Within LDA, SnGe$_{5}$ (space group P3m1, no. 156) is found to have a density of states within about 0.2 eV of the Fermi energy of 0.079 states/eV per atom.